compound  system  functional  remark  result
amorphous SiO2 with 4.1 OH per nm²  reaction O-H* + O-Al(OH)2* → (O)2Al(OH)* + H2O (condensation; following O-H* + AlMe3 → O-AlMe2* + CH4 and then O-AlMe2* + H2O → O-AlMe(OH)* + CH4 and then O-AlMe(OH)* + H2O → O-Al(OH)2* + CH4; the grafted Al is bonded to one O and one OH of the surface), 1.45 nm² cell  r2SCAN+rVV10  not checked against measurements; one patch of a glass that a learned potential made  activation barrier 0.59 eV; reverse barrier (from the adsorbed products) 0.59 eV; overall barrier (largest rise from any state to a later one, desorption included) 1.59 eV
Ge(110), with one H on each top Ge atom  etch step (*Ge)(*GeH)2Ge• + NF3(g) → (*Ge)(*GeH)2GeF + NF2(g) (the dangling bond taking F from NF3), 1.36 nm² cell  r2SCAN+rVV10  this method missed its lab check on barriers; semilocal DFT tends to lower or remove radicals' barriers  activation barrier (from the adsorbed state) 0.13 eV; transition-state energy (relative to the separated reactants) -0.02 eV; reverse barrier (from the adsorbed products) 2.45 eV; overall barrier (largest rise from any state to a later one, desorption included) 0.15 eV
β-Si3N4(0001) with 6.0 NH2 and 6.0 NH per nm²  reaction N-Si(NCO)3* + NH3 → N-Si(NCO)2(NH2)* + HNCO (co-reactant's ligand exchange; following N-H* + Si(NCO)4 → N-Si(NCO)3* + HNCO; the grafted Si is bonded to one NH of the surface), 1.50 nm² cell  rev-vdW-DF2//r2SCAN+rVV10  r2SCAN+rVV10 missed its lab check on barriers; a higher saddle may lie on the way  activation barrier (from the adsorbed state) 0.47 eV; transition-state energy (relative to the separated reactants) 0.16 eV